TeSe2 (R-3m) by r2SCAN+D3(BJ) (remark: without LO-TO splitting) → highest-frequency Γ mode without LO–TO splitting 222 cm⁻¹
Sn2O3 (ditin trioxide) (C2/m), +2% biaxial strain parallel to (001), zero out-of-plane strain by rVV10 (remark: without LO-TO splitting) → highest-frequency Γ mode without LO–TO splitting 602 cm⁻¹
W-Rh compound WRh (Pmma), (010) biaxial strain, ε = +2.4% by PET-OMat-S (machine-learned potential) (remark: without LO-TO splitting) → highest-frequency Γ mode without LO–TO splitting 182 cm⁻¹
calcium platinum silicide (Ca2Pt3Si) (R-3m) by HSE (remark: without LO-TO splitting) → highest-frequency Γ mode without LO–TO splitting 262 cm⁻¹